According to a fit to the RPA's screening (on r²SCAN's bands), MgBe2O3 (space group Imm2) has an inverse screening radius of 1.47 Å⁻¹.

According to DFT (r2SCAN), NaAgZn₄Sc₂O₈ (space group R-3m) (temperature: 300) has a lattice thermal conductivity along the most conductive direction at 300 K (BTE, r2SCAN) of 16.40 W/(m·K), an isotropic average of the lattice thermal conductivity tensor at 300 K without isotopic disorder (phonon Boltzmann equation, r2SCAN meta-GGA) of 12.68 W/(m·K), a four-phonon scattering fraction for heat-carrying modes at 300 K from the Boltzmann transport equation with r2SCAN of 9.5 %, a phonon MFP at 50% of cumulative κL at 300 K from the Boltzmann transport equation with r2SCAN of 26.9 nm, a phononic thermal conductivity κph parallel to the crystallographic a axis at 300 K from the BTE at the r2SCAN level of 16.40 W/(m·K) and a b-axis lattice thermal conductivity at 300 K from the Boltzmann transport equation with r2SCAN of 16.40 W/(m·K).

At the DFT-PBEsol level, KBa₄Be₄V₂O₆(BO₃)₄ICl₂ (space group P4₂nm) shows a calculated band gap Eg of 2.31 eV.

According to DFT (r2SCAN), BaHf(BO₃)₂ (space group R-3) has a high-frequency relative permittivity of 3.19, a min. optical phonon freq. (Γ point) of 76 cm-1 and a top of the phonon spectrum at Γ with the LO–TO correction applied of 1406 cm-1.

At the a learned potential, on a structure that the potential relaxed and DFT didn't level, Ag₂B₄O₇ (space group I4₁cd) shows a volume after relaxation with a machine-learning interatomic potential instead of DFT of 10.47 Å3/atom, a MLIP formation energy (MLIP-relaxed structure, no DFT relaxation) of -2.113 eV per atom and a MLIP energy above competing phases (MLIP-relaxed structure, no DFT relaxation) of 22 meV atom⁻¹.

At the DFT (r2SCAN) level, half-Heusler HfPtGe (space group F-43m) shows a bulk modulus B of 164 GPa.

According to HSE06+D3, CdZnTeSe (space group R3m) has a calculated min. direct gap of 1.72 eV, a ρ of 5.78 g/cm3 and a formation energy with respect to competing phases of 32 meV atom⁻¹.

At the DFT (r2SCAN) level, the (11-23) face of ScTi₂B₆ (space group R-3m) shows a workfunction of 4.17 eV.